A molybdenum dopant on a cobalt site (Mo$_{\mathrm{Co}}$) in rhombohedral CoPtO$_{2}$ (No. 166) (1/7 substitution) was studied in r²SCAN, where its density of states within about 0.4 eV of the Fermi level equals 0.243 states/eV per atom, its spin polarisation near the Fermi level equals 34.01 % and its net spin moment of the cell equals 2.951 μB.
Within r²SCAN, a neutral palladium vacancy (V$_{\mathrm{Pd}}$) (site 4 of 4) in tetragonal Pd$_{9}$MnCa$_{2}$ (No. 123) (24-atom supercell) is found to have a density of states within about 0.4 eV of the Fermi level of 0.667 states/eV per atom, a spin polarisation near the Fermi level of -6.22 %, a net spin moment of the cell of 9.878 μB and a largest spin moment on one atom of 4.318 μB.